Compound  Space group  System  Functional  Remark  Result
hydroxylated anatase TiO2(001), with 4.7 terminal OH per nm²  -  C atom (in C3H6O; bonded to 3 H and C; one of 2 alike) of reacted acetone (turned into C3H7O2 (with OH from the slab, on Ti)), coverage 0.78 per nm²  HSE06 ΔSCF on r2SCAN+rVV10 geometries  the real surface's full reconstruction is left out; other products may be lower  BE(C 1s) relative to E$_{vac}$ of the surface prior to adsorption (single-line experimental calibration) 290.15 eV
cubic Al1 Sc1  #221  Re impurity, Δμ$_{i}$ ≤ 0 and vacancy E$_{f}$ ≥ 0 as the only bounds on the rich limits, no limits from other compounds  DFT-r2SCAN  this method missed its lab check  equilibrium E$_{a}$ for Al-vacancy-assisted diffusion from the ground-state site, Sc-rich 3.58 eV; activation energy for Al-vacancy-mediated diffusion at equilibrium under Al-rich conditions, referenced to the most stable site 4.56 eV